| compound | case | theory | remark | result |
|---|---|---|---|---|
| reaction H2* + F* → HF* + H* on Ru(0001) precovered with 5.9 I per nm² | lateral cell area: 1.02 nm² | harmonic transition-state theory on rev-vdW-DF2 | this method missed its lab check on clean surfaces' barriers; the barrier may be too high, as the path starts above the reactants' lowest state | log10 of the forward reaction rate per site in s⁻¹ at unit coverages and 200 °C 2.6; log10 of the forward reaction rate per site in s⁻¹ at unit coverages and 300 °C 4.2; log10 of the forward reaction rate per site in s⁻¹ at unit coverages and 400 °C 5.4; 300 °C reverse rate constant per site at unit coverages, log10(k/s⁻¹) 6.9 |
| dissociation step *CHCHC(O)CHCHCCH → *CHCHC(O)CHCHC + *CH on the (110) facet of Mo | - | harmonic transition-state theory on rev-vdW-DF2 | this method missed its lab check on barriers | log10 of the forward rate coefficient in s⁻¹ at 200 °C 6.0; log10 of the forward rate coefficient in s⁻¹ at 300 °C 7.3; log10 of the forward rate coefficient in s⁻¹ at 400 °C 8.2; 300 °C reverse rate constant per site at unit coverages, log10(k/s⁻¹) 2.4 |
| reaction BH₃* + Cl* → BH₂* + HCl* on the Rh(211) surface | - | harmonic transition-state theory on optB88-vdW//rev-vdW-DF2 | the same calculation in rev-vdW-DF2 missed its lab check on barriers; probably too high; no saddle, and the path may rise further; a reactant or product has no intact minimum | log10 of the forward reaction rate per site in s⁻¹ at unit coverages and 200 °C -2.8; log10 of the forward reaction rate per site in s⁻¹ at unit coverages and 300 °C 0.3; log10 of the forward reaction rate per site in s⁻¹ at unit coverages and 400 °C 2.5 |
| SiCl₃* → SiCl₂* + Cl* on Ir(111) | - | harmonic transition-state theory on optB88-vdW//rev-vdW-DF2 | the same calculation in rev-vdW-DF2 missed its lab check on barriers | log10 of the forward rate coefficient in s⁻¹ at 200 °C 7.7; log10 of the forward rate coefficient in s⁻¹ at 300 °C 8.5; log10 of the forward rate coefficient in s⁻¹ at 400 °C 9.1; 300 °C reverse rate constant per site at unit coverages, log10(k/s⁻¹) 5.8 |
| reaction cyclo[CH(Si)CHCHCHCH]* → (Cp)* + Si* on Si-terminated C54-TiSi2(111) | - | harmonic transition-state theory on r2SCAN+rVV10//rev-vdW-DF2 | the same calculation in rev-vdW-DF2 missed its lab check on barriers; the surface itself rearranges | log10 of the forward rate coefficient in s⁻¹ at 200 °C 11.1; log10 of the forward rate coefficient in s⁻¹ at 300 °C 11.7; log10 of the forward rate coefficient in s⁻¹ at 400 °C 12.1; 300 °C reverse rate constant per site at unit coverages, log10(k/s⁻¹) 9.1 |